Rb₂SnTe₃O₁₂ [R3̄m] was studied in r²SCAN, where its average QTAIM charge of Rb equals 0.92 e, its average QTAIM charge of Sn equals 2.67 e, its average QTAIM charge of Te equals 3.52 e and its average QTAIM charge of O equals -1.25 e.

NbBeSi [Pnma] was studied in r²SCAN, where its average QTAIM charge of Nb equals 0.85 e, its average QTAIM charge of Be equals 1.27 e and its average QTAIM charge of Si equals -2.13 e.

Na₃Fe₂Cl₈ [C2/m] was studied in r²SCAN+U+rVV10, where its average QTAIM charge of Na equals 0.88 e, its average QTAIM charge of Fe equals 1.51 e and its average QTAIM charge of Cl equals -0.71 e.

Hf₅Al₃N [P6₃/mcm] was studied in r²SCAN, where its average QTAIM charge of Hf equals 1.12 e, its average QTAIM charge of Al equals -1.23 e and its average QTAIM charge of N equals -1.89 e.